With DFT-PBEsol, we obtain for nickel atoms randomly occupying silicon lattice sites in orthorhombic dinickel silicide [Pnma] (19% of Si sites or 6.2 defects per 100 total sites, initial magnetic moments parallel) a typical nearest-neighbour Si–Si separation of 3.01 Å, a typical separation of Si from its nearest Ni neighbour of 2.29 Å and a typical nearest-neighbour Ni–Ni separation of 2.41 Å.